First-principles data

The band of the rock of NH2 bonded to Si (the lower in wavenumber of 2 such; 4 modes per cell) on NH2/NH-terminated amorphous Si3N4 (4.3 NH2/nm², 4.3 NH/nm²) (1.2 nm² cell) was studied in PBEsol (remark: such values missed their lab check in r2SCAN+rVV10; one small patch, and a learned potential made the glass), where its intensity-weighted harmonic frequency ΣI_iω_i/ΣI_i equals 858 cm-1.